Computed values

According to r2SCAN meta-GGA, triclinic vanadium dioxide fluoride (space group P1) has an elastic constant C45 of -7.4 GPa, an elastic constant C46 of -7.9 GPa and an elastic constant C56 of 16.9 GPa.